Calculated properties

Compound, Space group, Case, Method, Remark, E_vac − E_CBM [eV]
(110)-oriented monoclinic BiAlS2 surface, "P2/c, monoclinic", 9.6 Å thick layer, r²SCAN+SOC, -, 4.83
RbNaCdO2, -, "(001) film, about 7 Å thick (on the ordered crystal's own axes), with Cs for the outermost Rb", DFT-LDA, -, 2.44
(11-20)-oriented rhombohedral MnLa2MgO6 surface, "R-3, rhombohedral", 5.5 Å thick layer, HISS, -, 3.92
triclinic In2SiS3, "P-1, triclinic", "2D slab, layer count 3", DFT-LDA, "doubtful: the k-points may have missed a band edge, or a crossing of bands", 3.29
HfNAt, -, sheet, DFT-LDA, -, 4.29
(11-20)-oriented trigonal AlIn3As4 surface, "P3m1, trigonal", 6.3 Å thick layer, HSE06 hybrid DFT, -, 4.07
(100)-oriented tetragonal MnMg3O4 surface, "I4/mmm, tetragonal", 8.5 Å thick layer, r²SCAN+rVV10, not the ground state, 1.87
(101)-oriented tetragonal Lu2Ba3O6 surface, "I4/mmm, tetragonal", 12.6 Å thick layer, EV93, -, 1.43
(010)-oriented monoclinic Nb2Mg2O7 surface, "C2/m, monoclinic", 4.4 Å thick layer, N12-SX, -, 2.12
Ba6PtS5, C2/m, "(010) surface, 6.7 Å film", r²SCAN+rVV10, -, 2.50
monoclinic Sn3Ti2S4Se6, "Cm, monoclinic", "2D slab, 1L", vdW-DF-cx, -, 5.55
(10-11)-oriented rhombohedral SnInBr3 surface, "R-3, rhombohedral", 12.8 Å thick layer, HLE17, -, 4.01